DFT results

gaseous GeMe2F2, name: difluorodimethylgermane / ωB97M-V//ωB97X-D3(BJ) / C 2p character of the vertically ionized orbital 61 % / F 2p character of the vertically ionized orbital 17 % / Ge 4p character of the vertically ionized orbital 10 % / H 1s character of the vertically ionized orbital 6 % / RMS radius of the orbital vacated by vertical ionization 1.9 Å
methylated amorphous SiO2 (a model of SiOCH), with 2.8 Si-CH3 and 1.4 OH per nm², reaction O-H* + BuCHCH2 → O-(BuCHCH2·H)* (BuCHCH2 = 1-hexene), 1.45 nm² cell / r2SCAN+rVV10 (remark: one patch of a glass that a learned potential made; the slab may have a lower form) / bond distance of the new H-C bond in the final state 1.09 Å / bond distance of the new C-O bond in the final state 1.43 Å
bis(1-dimethylamino-2-methyl-2-propoxo)nickel adsorbed on hydroxylated α-Al2O3(0001), with 15.3 bridging OH per nm², molecularly adsorbed at 0.73 per nm² / r2SCAN+rVV10 / distortion energy of the surface on adsorption 0.07 eV / adsorbate strain energy (distortion/interaction analysis) 0.12 eV / interaction energy of the deformed adsorbate and surface -1.41 eV / dispersion component of the adsorption energy from the nonlocal correlation functional -0.80 eV
amorphous InGaZn4O7 capped with amorphous Al2O3, model's only O atom bonded to two In and one Zn in the amorphous InGaZn4O7 in a stack / PBEsol on HSE06 geometries (remark: atoms' shifts narrowly missed their lab check; one small model of the interface) / O 1s binding energy shift without final-state screening, with zero at the mean line inside the amorphous InGaZn4O7 film 0.36 eV
cubic Ta (tantalum metal) (space group #229), stretched along [111], otherwise unconstrained / r²SCAN (remark: the structure may change to another form before the highest stress; past the first instability in r2SCAN) / shortest Ta–Ta bond length at peak stress among bonds present in the unstrained crystal 2.79 Å / length of the longest original Ta–Ta bond at the stress maximum 3.93 Å
Cu (111), bare, isopropoxodimethylaluminium adsorbed, supercell area 0.88 nm², p_gas = 10 Pa / transition-state theory on r2SCAN+rVV10 / log10 of the equilibrium fractional coverage by the intact molecule at 250 °C, ignoring reactions -0.1
amorphous In-Ga-Zn oxide (In:Ga:Zn = 3:1:2), O atom (bonded to 2 In, 1 Ga and 1 Zn; to 2 In and 1 Ga without the defect; 3.46 Å from the defect) at an O vacancy (charge 0; the missing O was bonded to 1 In, 2 Ga and 1 Zn; nearest metals In at 1.7 Å, Ga at 2.0 Å, Zn at 2.1 Å, Ga at 2.2 Å and In at 3.7 Å) / r²SCAN (remark: such values missed their lab check; a learned potential made the glass; it may ionize in a larger cell) / C_Q(¹⁷O) 4.81 MHz / η (EFG) 0.35
model 2 of the a-SiO2/a-InGaZnO4 interface with a nearby O vacancy and added S, 1.7 Å from interface 1 on the amorphous SiO2 side / r²SCAN (remark: one site in one model; a nearby site is lower; a lower state of another sort isn't counted; includes a wider rearrangement of the stack; not checked against measurements) / energy released on binding a free S atom, with the defect in charge state +1 both before and after 4.53 eV
amorphous Ga2O3, Ga atom (with a share of the trapped electrons; neighbours O at 1.90, 1.94 and 1.99 Å; nearest metal Ga at 2.46 Å; 1.87 Å from the defect) at an O vacancy (charge 0; the missing O was bonded to 3 Ga; nearest metals Ga at 1.7 Å, Ga at 1.9 Å, Ga at 3.1 Å, Ga at 3.2 Å and Ga at 3.7 Å) / LAK ΔSCF on r2SCAN geometries (remark: not checked against measurements; a learned potential made the glass; includes a lasting rearrangement of the glass) / Ga 2p XPS binding energy shift vs. the mean over Ga atoms in the defect-free film -0.44 eV
Br-loss channel forming PO⁻ in DEA to gaseous POBr / r2SCAN-D4//ωB97X-D3(BJ) (remark: not checked against measurements) / thermochemical threshold E_th(0 K) 1.92 eV
YAG (yttrium aluminum garnet), W_Y / G0W0 from r2SCAN + r2SCAN relaxation energies (remark: spin-orbit coupling matters here, and is left out; less sure for a partly filled d or f shell; an unsure finite-size correction; the host's gap may be too narrow; not converged with the cell's size; not checked against measurements) / charge-state transition level (3+/2+) referenced to the VBM 1.91 eV
single F-for-O substitution in a low-density model of amorphous InGaZnO4 at 5.53 g/cm³, O site originally coordinated by Ga (1.86 Å), Zn (1.96 Å) and In (2.11 Å) / r²SCAN (remark: a learned potential made the glass; not checked against measurements; one site in one model; in a larger cell the conduction band may take its electrons; includes a lasting rearrangement of the glass) / charge-state transition level (+/-) under the CBM -0.39 eV
Co (0001), bare, reaction [C6H5N]H* + Hf(NMe2)4 → [C6H5N]Hf(NMe2)3* + HNMe2 (Hf(NMe2)4 = tetrakis(dimethylamido)hafnium) at a full inhibitor layer of aniline (bound by aniline → C6H6N* + ½ H2; 2.0 per nm²), cell footprint 1.47 nm² / r2SCAN+rVV10 (remark: not checked against measurements; an unconfirmed saddle) / E_TS − E(separated reactants) 0.00 eV / activation barrier from the adsorbed state 0.88 eV
clean (10-10) surface of AlN, C atom (bonded to 3 H and Al, and to Al of the surface) of intact adsorbed AlMe3, adsorbate coverage of 1.08 per nm² / r2SCAN ΔSCF on r2SCAN+rVV10 geometries (remark: its lab check passed, but had no case like this; at best metastable, as a reacted form is lower) / binding energy E_b of the carbon 1s level with respect to the vacuum level of the surface without adsorbates (calibrated to one measured line) 288.84 eV
hydroxylated m-HfO2(-111) surface (coverages in nm⁻²: terminal OH 2.3, bridging OH 2.3, H2O 2.3), band of the scissor of OH2 bonded to Hf (3 modes per cell), cell covering 1.3 square nanometres / rev-vdW-DF2 (remark: not checked against measurements) / infrared intensity I_⊥ (per cell, field perpendicular to the surface plane) 14 km/mol
indium cluster (n = 6) on a monolayer WSe2 support, without surface reaction / HSE06+D3(BJ)//r2SCAN+rVV10 (remark: the same calculation in r2SCAN+rVV10 missed its lab check) / energy of the heaped or upright form less the flat-lying form 0.26 eV
CsCl-type RhAl Σ3 (44-5)/(-2-27)[1-10] asymmetric tilt boundary / r²SCAN (remark: not checked against measurements) / grain boundary energy (γ_gb) 1.049 J m⁻² / excess volume per area, ΔV/A 0.40 Å
Ni_Ru substitution at the Σ3 (111)[1-10] STGB in CsCl-type RuAl, solute concentration per unit boundary area: 3.24 nm⁻² / r²SCAN (remark: the solute's site lies off the boundary plane) / minimum Ni-Ru distance 2.34 Å / minimum Ni-Al distance 2.46 Å / q_Bader(Ni solute) -1.26 e / Δδ_n (normal expansion, relative to clean GB) -0.07 Å
hexagonal Ru (ruthenium metal) (space group #194), Cl_i, another low-energy configuration, Cl with 4 neighboring Ru, 1.50 Å from the closest Ru site of the perfect crystal / r²SCAN (remark: rough, from a coarse k-mesh) / defect relaxation volume 21.4 Å³
free-standing rock-salt (Fm-3m) ZnO(110) slab with 9 cation layers, no adsorbates / one-shot HSE06 on r2SCAN+rVV10 orbitals and geometries (remark: this method missed its lab check; the k-mesh can miss a band edge) / ionisation energy from the bulk band edge (mean of both faces) 6.60 eV
oxidation of the Si–H bond in Si(OH)2F-H by peracetic acid in aqueous solution, 3 more waters included explicitly, 1 mol dm⁻³ etchant, oxidation proceeds stepwise / ωB97M-V/SMD//B3LYP-D4 (remark: this method missed its lab check; probably too high, as this functional overestimates saddles with a long O-O bond) / G(TS2) − G(separated reactants) at 25 °C (TS2: H–O formation, Si–H and O–O cleavage) 94.8 kJ/mol
amorphous Si3N4 with 4.3×10¹⁴ cm⁻² NH2 and 4.3×10¹⁴ cm⁻² NH, reaction [C2F3O2]* + MoO2Cl2 → Cl* + [C2F3O2]MoO2Cl at a full inhibitor layer of CF3COOH (bound by CF3COOH + NH2* → C2O2F3* + NH3; 3.4 per nm²), less one molecule per cell,, supercell area 1.16 nm², p_gas = 10 Pa / transition-state theory on r2SCAN+rVV10 (remark: not checked against measurements; its edge-sharing tetrahedra may be unusually reactive; one patch of a glass that a learned potential made; the slab has a lower form; with estimated vibrations) / base-10 logarithm of the Arrhenius A factor for reaction from the adsorbed precursor state in s⁻¹ at 400 °C 13.2 / log10 of the forward rate constant from the adsorbed state (s⁻¹) at 400 °C -2.1
pair of neutral S and Zn atoms in vacuum, energetically lowest electronic state obtained / scalar-relativistic r2SCAN / energy of the HOMO with the atoms 0.5 Å apart -3.45 eV / energy of the HOMO with the atoms 0.6 Å apart -6.62 eV / energy of the HOMO with the atoms 0.7 Å apart -6.88 eV / energy of the HOMO with the atoms 0.8 Å apart -7.16 eV / energy of the HOMO with the atoms 0.9 Å apart -7.39 eV / energy of the HOMO with the atoms 1 Å apart -7.56 eV
orthorhombic TiSi2 (titanium disilicide) (space group #70), Se substituting for Si at the (001) stacking fault, displacement vector 1/4[110], lattice parameters b < a < c / r²SCAN / Bader charge of Se at the site nearest the fault plane -1.00 e / nearest-neighbour distance of Se at the site closest to the fault plane 2.545 Å / Q_Bader(Se), far from the fault -1.00 e / d_NN(Se) far from the fault 2.53 Å / relaxation volume far from the fault 3.0 Å³